Compound & Space group & Case & Method & Result \\
\hline
trigonal La$_{2}$AlI$_{2}$ & P-3m1 & - & DFT (r2SCAN) & magnetic moment 0.00 Bohr magnetons per atom \\
orthorhombic LiCu$_{2}$O$_{3}$ & Pmmn & spin-orbit: if heavy & DFT (r2SCAN) & r2SCAN electron-phonon resistivity at 300 K in the lowest-resistivity direction, including any SOC correction 5.93 micro-ohm cm; ρ$_{max}$/ρ$_{min}$ over directions (r2SCAN, SOC-corrected where applicable) 35.76; electrical resistivity due to phonon scattering at 77 K in the Ziman approximation, using r2SCAN with any correction for spin-orbit interaction 1.47 micro-ohm cm; d ln ρ$_{e}$-ph/dT at T = 300 K (r2SCAN, SOC-corrected where applicable) 0.450 % per K; electron Drude lifetime τ$_{D}$ at T = 300 K from r2SCAN, with spin–orbit correction if any 22.4 fs; r2SCAN plasma energy including any spin-orbit correction 3.63 eV \\
hexagonal InSn$_{4}$ & P6/mmm & - & DFT (r2SCAN) & volumetric mass density 7.17 g/cm³; signed distance to the hull of all other phases (positive above) 104 meV per atom; atomisation energy per atom 2.98 eV per atom; density of states at the Fermi level 0.49 per eV per atom \\
trigonal Zn$_{4}$GeO$_{6}$ & P3 & - & hybrid DFT (HSE06) & theoretical smallest direct band-gap energy E$_{g}$,dir 3.39 eV; theoretical SOC-corrected band gap 3.39 eV; volumetric mass density 4.88 g/cm³; signed distance to the hull of all other phases (positive above) 42 meV per atom \\